Calculated properties

When Ni3InSnS2 (C2/m) is calculated with DFT-r2SCAN, the E_f is -0.37 eV atom⁻¹.